{"compound": "clean (100) surface of TiN", "system": "C atom (bonded to 2 H, C and S) of intact adsorbed HexSH, coverage 0.86 × 10¹⁴ cm⁻²", "method": "r2SCAN on r2SCAN+rVV10 geometries", "remark": "the hole is probably overscreened in this small cell", "Bader charge on C in the core-hole state, including the charge of the hole [e]": -1.08, "Bader electron gain ΔN of the adsorbate in response to core ionization (overestimates the transferred charge)": 0.81}
{"compound": "the gas-phase reaction ZnH(OEt) → ZnH2 + MeCHO", "method": "r2SCAN-D4//PBE0-D3(BJ)", "remark": "not checked against measurements", "H_TS − H_reactants at 298 K, single step [kJ mol⁻¹]": 125.5}
{"compound": "α-cristobalite SiO2(101) with 4.9 single silanols per nm²", "system": "reaction O-H* + SiMe3Cl → O-SiMe2Cl* + CH4 (first ligand exchange), 1.63 nm² cell", "method": "rev-vdW-DF2//r2SCAN+rVV10", "remark": "not checked against measurements; other bonds change too", "reaction energy from separated reactants to separated products [eV]": -1.41, "reaction energy from separated reactants to adsorbed products, before desorption [eV]": -1.51, "product desorption energy [eV]": 0.10}
{"compound": "the reaction CH2CCCHCHC* → CHCCCHCHC* + H* on Ir(211)", "method": "RPBE//rev-vdW-DF2", "forward barrier E_a,fwd, referenced to the adsorbed reactant [eV]": 0.70}